Simulation summary

Formula, Symmetry, System, Functional, Remark, Result
CuPt-ordered InAs₀.₅P₀.₅, -, As-site vacancy, r2SCAN+rVV10 with HSE06 band edges, -, unpaired electrons (charge +1) 0.00; unpaired electrons (charge 0) 1; unpaired electrons (charge -1) 0.00
Ca5Si2N6, C2/m, "Li on Ca's site, site 4h at 0 0.24 0.5", r2SCAN with HSE06 band edges, further charges may be stable, unpaired electrons (charge 0) 1; unpaired electrons (charge -1) 0.00
anticotunnite Li₂O, -, N incorporated on the O sublattice, r2SCAN with HSE06 band edges, -, unpaired electrons (charge +2) 1; unpaired electrons (charge +1) 2; unpaired electrons (charge 0) 1; unpaired electrons (charge -1) 0.00
α-TiNI, Pmmn, Te on I's site, r2SCAN+rVV10 with HSE06 band edges, further charges may be stable, unpaired electrons (charge +3) 0.00; unpaired electrons (charge +2) 1; unpaired electrons (charge +1) 0.00; unpaired electrons (charge -1) 0.00
Ga2SiS, I-42d, S on Ga's site, r2SCAN with HSE06 band edges, further charges may be stable, unpaired electrons (charge 0) 1; unpaired electrons (charge -1) 0.00
orthorhombic Li₂Mg₂S₃O₁₂, Pbcn, "O-site vacancy, Wyckoff 8d, x = 0.18, y = 0.17, z = 0.74", r2SCAN with HSE06 band edges, further charges may be stable, unpaired electrons (charge +2) 0.00; unpaired electrons (charge +1) 1; unpaired electrons (charge 0) 0.00
monoclinic YBS₃O₁₂, C2/c, "O-site vacancy, Wyck. 8f, x/a = 0.15, y/b = 0.15, z/c = 0.32", r2SCAN with HSE06 band edges, further charges may be stable, unpaired electrons (charge +2) 0.00; unpaired electrons (charge +1) 1; unpaired electrons (charge 0) 0.00
orthorhombic Ca₂Ge, Pnma, Ga incorporated on the Ge sublattice, r2SCAN with HSE06 band edges, -, unpaired electrons (charge 0) 1; unpaired electrons (charge -1) 0.00
orthorhombic Li₂OHI, Pnma, H-site vacancy, r2SCAN with HSE06 band edges, -, unpaired electrons (charge +1) 0.00; unpaired electrons (charge 0) 1; unpaired electrons (charge -1) 0.00
Li4InAsO6, C2, "Mg on Li's site, site 2b at 0 0.82 0.5", r2SCAN with HSE06 band edges, -, unpaired electrons (charge +1) 0.00; unpaired electrons (charge 0) 1; unpaired electrons (charge -1) 0.00
alpha-Al₂O₃, -, Mg interstitial, r2SCAN with HSE06 band edges, further charges may be stable, unpaired electrons (charge +2) 0.00; unpaired electrons (charge +1) 1
orthorhombic PtCuBiS₃, P2₁2₁2₁, Bi interstitial, r2SCAN with HSE06 band edges, further charges may be stable, unpaired electrons (charge +3) 0.00; unpaired electrons (charge +1) 0.00; unpaired electrons (charge 0) 1
orthorhombic InAsS₃, Cmc2₁, In-site vacancy, r2SCAN+rVV10 with HSE06 band edges, further charges may be stable, unpaired electrons (charge +2) 1; unpaired electrons (charge -3) 0.00
trigonal Se, P3₁21, substitutional P impurity, r2SCAN+rVV10 with HSE06 band edges, -, unpaired electrons (charge 0) 1; unpaired electrons (charge -1) 0.00
monoclinic AgMoO₆P, P2₁/c, "Cr incorporated on the Mo sublattice, site multiplicity 4, Wyckoff letter e, coordinates 0.14 0.1 0.89", r2SCAN with HSE06 band edges, further charges may be stable, unpaired electrons (charge 0) 0.00; unpaired electrons (charge -1) 1; unpaired electrons (charge -2) 2
ferroelectric LiTaO3, R3c, W on Ta's site, r2SCAN with HSE06 band edges, -, unpaired electrons (charge +1) 0.00; unpaired electrons (charge 0) 1; unpaired electrons (charge -1) 2; unpaired electrons (charge -2) 3
Ba2OSe, Pmn21, O on Se's site, r2SCAN+rVV10 with HSE06 band edges, -, unpaired electrons (charge +1) 1; unpaired electrons (charge 0) 0.00
CaMgSe2, R-3m, interstitial Se, r2SCAN with HSE06 band edges, -, unpaired electrons (charge +2) 0.00; unpaired electrons (charge +1) 1; unpaired electrons (charge 0) 0.00; unpaired electrons (charge -1) 1; unpaired electrons (charge -2) 0.00
monoclinic SnBiBS₄, P2₁, Si incorporated on the B sublattice, r2SCAN+rVV10 with HSE06 band edges, -, unpaired electrons (charge +1) 0.00; unpaired electrons (charge 0) 1; unpaired electrons (charge -1) 0.00
orthorhombic ZnSr₂O₃, Pnma, "N incorporated on the O sublattice, Wyckoff site 4c, atomic coordinates 0.02, 0.25, 0.4", r2SCAN with HSE06 band edges, -, unpaired electrons (charge +1) 2; unpaired electrons (charge 0) 1; unpaired electrons (charge -1) 0.00
Zn2Sn2AsP3, C2, Sb on Sn's site, r2SCAN with HSE06 band edges, -, unpaired electrons (charge +1) 0.00; unpaired electrons (charge 0) 1
ilmenite-type TiMgO₃, -, Al incorporated on the Ti sublattice, r2SCAN with HSE06 band edges, -, unpaired electrons (charge +2) 1; unpaired electrons (charge +1) 0.00; unpaired electrons (charge 0) 1; unpaired electrons (charge -1) 0.00
rhombohedral ordered CdSe₀.₂₅S₀.₇₅, R3m, N incorporated on the Se sublattice, r2SCAN+rVV10 with HSE06 band edges, further charges may be stable, unpaired electrons (charge 0) 1; unpaired electrons (charge -1) 0.00
monoclinic Ca₂B₆O₁₁, P2₁/c, "vanadium incorporated on the Ca sublattice, site multiplicity 4, Wyckoff letter e, coordinates 0.42 0.16 0.64", r2SCAN with HSE06 band edges, -, unpaired electrons (charge +3) 0.00; unpaired electrons (charge +2) 1; unpaired electrons (charge +1) 2; unpaired electrons (charge 0) 3; unpaired electrons (charge -2) 3; unpaired electrons (charge -3) 4
Sr2NdTaO6, P21/c, Ta vacancy, r2SCAN with HSE06 band edges, -, unpaired electrons (charge -5) 0.00
monoclinic ZrF₄, P2₁/c, "F-site vacancy, site multiplicity 4, Wyckoff letter e, coordinates 0.14 0.66 0.52", r2SCAN with HSE06 band edges, -, unpaired electrons (charge +1) 0.00; unpaired electrons (charge 0) 1
orthorhombic Al₂Ca₂O₅, Ima2, "O-site vacancy, Wyckoff site 8c, atomic coordinates 0.01, 0.75, 0.24", r2SCAN with HSE06 band edges, further charges may be stable, unpaired electrons (charge +2) 0.00; unpaired electrons (charge +1) 1; unpaired electrons (charge 0) 0.00
rhombohedral PbBaF₆, R-3, F interstitial, r2SCAN with HSE06 band edges, -, unpaired electrons (charge +1) 0.00; unpaired electrons (charge 0) 1; unpaired electrons (charge -1) 0.00
Ca2BiO2(AsO4), Cmc21, Ca on Bi's site, r2SCAN with HSE06 band edges, -, unpaired electrons (charge +2) 1; unpaired electrons (charge +1) 0.00; unpaired electrons (charge 0) 1; unpaired electrons (charge -1) 0.00
monoclinic WO₃, P2₁/c, W-site vacancy, r2SCAN with HSE06 band edges, -, unpaired electrons (charge +2) 0.00; unpaired electrons (charge +1) 1; unpaired electrons (charge 0) 0.00; unpaired electrons (charge -2) 2; unpaired electrons (charge -6) 0.00
Ag2CdSnS4, Pc, Cr on Sn's site, r2SCAN+rVV10 with HSE06 band edges, -, unpaired electrons (charge +1) 1; unpaired electrons (charge 0) 2; unpaired electrons (charge -1) 3
orthorhombic SnSr₂O₄, Cmce, Al incorporated on the Sn sublattice, r2SCAN with HSE06 band edges, further charges may be stable, unpaired electrons (charge 0) 1; unpaired electrons (charge -1) 0.00